Calculations on the AlBN2(100) surface [P-4m2, no. 115] (thickness t = 9.8 Å) with r2SCAN meta-GGA yield an IP of 5.7 eV.